compound; case; method; remark; adsorption energy relative to that on the clean surface (positive = destabilized) [eV]
Cu(acac)2 adsorbed on Al-terminated θ-CuAl2(001) precovered with 1.6 CH3CH(CH2)CH3 per nm²; 1.83 nm² cell, acac: acetylacetonate; RPBE//rev-vdW-DF2; "the same calculation in rev-vdW-DF2 missed its lab check on clean surfaces; a bond is so stretched that an adsorbate may be little more than its pieces; the layer rearranges into a lower form than its reference; a pose with a barely broken bond is lower; an adsorbed state may be short-lived; it may split as it lands; it binds differently on the clean surface"; 0.36
Ni(CH2CHCH2) adsorbed on Al/Ni-terminated NiAl(110) precovered with 12.8 Al per nm²; 0.94 nm² cell; RPBE//rev-vdW-DF2; "the same calculation in rev-vdW-DF2 missed its lab check on clean surfaces; it binds differently on the clean surface"; -1.52
O2 adsorbed on Ir(111) precovered with 1.9 (EtCp) per nm²; 1.61 nm² cell; r2SCAN+rVV10//rev-vdW-DF2; "the same calculation in rev-vdW-DF2 missed its lab check on clean surfaces; the clean surface's cell may differ in width"; -0.10
CHOH/Mo(110) with 1.7 preadsorbed C6H5C2H5 per nm²; 1.75 nm² cell, PhEt: ethylbenzene; rev-vdW-DF2; "this method missed its lab check on clean surfaces; an adsorbed state may be short-lived; the search may have missed a lower arrangement of the layer; the clean surface's cell may differ in width"; 0.11